Calculations on MoRu (Pm-3m) with LDA (remark: doubtful: it includes the strain energy of another functional's geometry) yield an enthalpy of mixing ΔH$_{mix}$ with respect to pure Im-3m molybdenum and Im-3m ruthenium of 33.03 meV atom⁻¹.